First-principles data

| crystal | case | method | remark | initial-state O 1s chemical shift referenced to the substrate signal [eV] |
|---|---|---|---|---|
| hydroxyl-covered hexagonal La2O3(0001) bearing 10.0 OH groups per square nanometer | surface O atom (bonded to H and 2 La, and to Zr of the adsorbate; level with the adsorbate-free surface's top heavy atom) beside the adsorbed product of the step O-Zr(NMe2)3* + H2O → O-Zr(NMe2)2(OH)* + HNMe2 (earlier: Zr(NMe2)4 binds at O-H and loses NMe2 as HNMe2), coverage = 0.83/nm2 | r2SCAN ΔSCF on r2SCAN+rVV10 geometries | its lab check passed, but had no case like this; one of several forms of this termination; the surface is metastable, as it has a lower form; the substrate's O line converged slowly; the product may have lower forms | 1.31 |
| clean Cu2O(111) | surface O atom (bonded to 3 Cu, and to Si of the adsorbate; 0.3 Å above the adsorbate-free surface's top heavy atom) beside reacted Si2Cl6 (split into Cl4Si2 (on Cu and O) and 2 × Cl (on Cu)), coverage = 0.81/nm2 | r2SCAN ΔSCF on r2SCAN+rVV10 geometries | its lab check passed, but had no case like this; another termination may be more stable; the surface is metastable, as it has a lower form; other products may be lower | -0.23 |
| bare monoclinic HfO2(-111) | O atom (in C12H10Co2O6; bonded to C; one of 3 alike) of reacted dicobalt hexacarbonyl tert-butylacetylene (rearranged), coverage 0.76 per nm² | r2SCAN ΔSCF on r2SCAN+rVV10 geometries | its lab check passed, but had no case like this; other products may be lower | 3.20 |